clean (0001)-oriented α-Al2O3 surface, Co atom (bonded to 7 C) of intact adsorbed CoCp(CO)2, surface coverage 0.73 nm⁻² by r²SCAN ΔSCF on r²SCAN+rVV10 geometries (remark: not checked against measurements; less sure for a transition metal in a compound) => initial-state part of the Co 2p3/2 shift (relative to Co bonded to 7 C in gaseous CoCp(CO)2) 1.60 eV